Task: estimate the r²SCAN result for GdNiSb (#194).
Answer: largest atomic magnetic moment 7.12 μB, saturation magnetization 1.29 T, Fermi-level spin polarization magnitude 40 % and FM stabilisation energy against the most favourable competing order 13 meV per magnetic atom

Q: What does r2SCAN+U give for Tl3CoO6 (#36)?
A: The largest atomic magnetic moment is 2.76 μB, the saturation magnetization is 0.00 T, the Fermi-level spin polarization magnitude is 0.0 % and the FM stabilisation energy against the most favourable competing order is -16 meV per magnetic atom.

Q: What does r2SCAN+U give for MnH2P2O7 (C2/c)?
A: The largest atomic magnetic moment is 4.21 μB, the saturation magnetization is 0.00 T and the FM stabilisation energy against the most favourable competing order is -1 meV per magnetic atom.

Q: What does r²SCAN give for CuNiO2 (#141)?
A: The largest atomic magnetic moment is 1.55 μB and the saturation magnetization is 0.00 T.